DFT results

When the nitrogen–niobium complex (N_O–Nb_Hf) in baddeleyite-type HfO2 (charge -1, spin 1/2, on the O site with 4 Hf at a mean 2.20 Å, about C1 symmetry, nucleus: O with 2 Hf at 2.03 to 2.12 Å and 1 Nb at 2.10 Å, 2.1 Å from the atom with the most spin) is calculated with r2SCAN on HSE06 geometries (remark: the sign means little, as η is near 1), the ¹⁷O quadrupole coupling constant is 1.17 MHz.
When Al on Zr's site next to C on O's site in HfZrO4 [Pc] (polar orthorhombic phase, Hf and Zr in alternate (001) planes, charge 0, spin 1/2, on the O site with 1 Hf and 2 Zr at a mean 2.11 Å, about C1 symmetry, nucleus: O with 1 Zr at 2.03 Å and 2 Hf at 2.04 to 2.12 Å, 3.07 Å from the atom with the most spin) is calculated with PBEsol on HSE06 geometries (remark: the sign means little, as η is near 1), the ¹⁷O quadrupole coupling constant is -0.70 MHz.
We ran DD-PBE0 on HSE06 geometries on the nitrogen–vacancy complex (N_O–V_Al) in θ-Al2O3 [C2/m] (charge +1, spin 1/2, on the Al site with 4 O at a mean 1.77 Å and the O site with 3 Al at a mean 1.83 Å, about C1 symmetry, nucleus: O with 1 N at 1.20 Å and 2 Al at 2.00 to 2.07 Å, 1.2 Å from the atom with the most spin) (remark: the sign means little, as η is near 1) and found that its ¹⁷O quadrupole coupling constant is -5.70 MHz.
We ran r2SCAN on HSE06 geometries on the scandium–tantalum complex (Sc_Zr–Ta_Zr) in monoclinic ZrO2 [P21/c] (charge -1, spin 1/2, about C1 symmetry, nucleus: O with 1 Ta at 2.17 Å and 3 Zr at 2.17 to 2.28 Å, 2.17 Å from the atom with the most spin) and found that its ¹⁷O quadrupole coupling constant is -1.00 MHz and its integrated spin magnetization in the atom's Voronoi volume is 0.032 electrons.
When ruthenium on the titanium site in rutile TiO2 (charge +3, spin 1/2, about Cs symmetry, nucleus: O with 1 Ru at 1.74 Å and 2 Ti at 2.19 to 2.20 Å, 1.74 Å from the atom with the most spin) is calculated with r2SCAN on HSE06 geometries, the ¹⁷O quadrupole coupling constant is -2.63 MHz and the integrated spin magnetization in the atom's Voronoi volume is -0.010 electrons.
We ran r2SCAN on HSE06 geometries on the sulfur–zirconium complex (S_O–Zr_Si) in alpha-quartz SiO2 (charge +1, spin 1/2, about C1 symmetry, nucleus: O with 1 Si at 1.61 Å and 1 Zr at 1.94 Å, 2.82 Å from the atom with the most spin) and found that its ¹⁷O quadrupole coupling constant is -2.52 MHz and its integrated spin magnetization in the atom's Voronoi volume is 0.041 electrons.
When antimony on the gallium site in monoclinic Ga2O3 (charge +1, spin 1/2, on the Ga site with 6 O at a mean 2.00 Å, about Cs symmetry, nucleus: O with 2 Ga at 1.86 to 1.99 Å and 1 Sb at 2.05 Å, 2.05 Å from the atom with the most spin, mean of 2 alike) is calculated with r2SCAN on HSE06 geometries (remark: this charge is never the stable one), the ¹⁷O quadrupole coupling constant is 5.49 MHz and the integrated spin magnetization in the atom's Voronoi volume is 0.095 electrons.
We ran PBEsol on HSE06 geometries on the phosphorus–yttrium complex (P_Si–Y_Hf) in zircon-type HfSiO4 (charge +1, spin 1/2, about Cs symmetry, nucleus: O with 1 Si at 1.60 Å and 2 Hf at 2.13 to 2.29 Å, 2.67 Å from the atom with the most spin, mean of 2 alike) (remark: the sign means little, as η is near 1) and found that its ¹⁷O quadrupole coupling constant is 1.79 MHz.